BaH<sub>5</sub>O<sub>3</sub>Br (P4/nmm, no. 129), Cl substitutional on O (1-fold site), substituted fraction x = 1/12 by r2SCAN+D3(BJ) (remark: doubtful) -> ΔE<sub>sub</sub> 3.5 eV